Calculated properties

## near-interface oxygen vacancy in a-HfO2/a-Al2O3, d = 4.1 Å from interface 1 into a-Al2O3, local coordination 3 × Al
DFT-HSE06 results
remark: one site in one model; a metastable level; a nearby site is lower; a lower state of another sort isn't counted; not converged with the cell's size; a lower structure may be missing; this method missed its lab check; includes rebonding
charge transition level above the a-HfO2 VBM for +1 → +2, at the fixed geometry of the initial charge state: 2.48 eV
reorganization energy in the final charge state, q = +1 → +2: 1.68 eV
1D configuration coordinate offset ΔQ, charge states +2/+1: 22.0 amu^½ Å

## Si replacing Hf near the interface of an amorphous HfO2 layer on amorphous SiO2, d = 0.3 Å from interface 2 into a-HfO2, local coordination 7 × O
DFT-HSE06 results
remark: one site in one model; a metastable level; the glass itself may hold the carrier; not converged with the cell's size; this method missed its lab check; includes rebonding
charge transition level above the a-HfO2 VBM for -2 → -1, at the fixed geometry of the initial charge state: 2.42 eV
reorganization energy in the final charge state, q = -2 → -1: 2.18 eV
1D configuration coordinate offset ΔQ, charge states -1/-2: 13.1 amu^½ Å